First-principles data

Crystal  System  Theory  Remark  Result
hexagonal InN (P63mc) with C substituting for 6.25% of the In atoms (2.0×10²¹ cm⁻³)  periodic array of neutral dopants, at the undoped r2SCAN lattice, site symmetry m  r2SCAN  the same calculation in HSE06 missed its lab check; the host is distorted throughout the cell  change from spin-orbit coupling in the optical effective mass (undoped host with as many electrons in rigid bands) 0.0 %
Ge-doped InSb (F-43m, 4.5×10²⁰ cm⁻³, 3.12% of In sites substituted)  host at its undoped r2SCAN+rVV10 lattice constants, with regularly spaced neutral dopants  r2SCAN  the same calculation in HSE06 missed its lab check  change from spin-orbit coupling in the optical effective mass (undoped host with as many electrons in rigid bands) -1 %
C-substituted GaAlAs₂ (P-4m2, 1.56% of As atoms replaced, dopant density 3.4×10²⁰ cm⁻³)  chemically ordered alloy, periodic neutral impurities, r2SCAN lattice of the undoped host  r2SCAN  the same calculation in HSE06 missed its lab check  change from spin-orbit coupling in the optical effective mass (undoped host with as many holes in rigid bands) 23 %
In₂O₃ (space group Ia-3) with 6.25% of the In atoms replaced by Ce (1.9×10²¹ cm⁻³)  ordered neutral dopants, site coordinated by 6 O, undoped-host r2SCAN lattice, point symmetry 2  r2SCAN  the same calculation in HSE06 missed its lab check; another form is close in energy, and other methods may prefer it; dopant states pin the Fermi level, so the carrier count is an estimate  change from spin-orbit coupling in the optical effective mass (undoped host with as many electrons in rigid bands) 0.0 %
InN:Sn (P6_3mc, N_Sn = 4.5×10²⁰ cm⁻³, substitutional on 1.39% of the In sublattice)  periodically repeated neutral dopants, lattice constants fixed at the undoped r2SCAN values  r2SCAN  the same calculation in HSE06 missed its lab check  change from spin-orbit coupling in the optical effective mass (undoped host with as many electrons in rigid bands) 0.0 %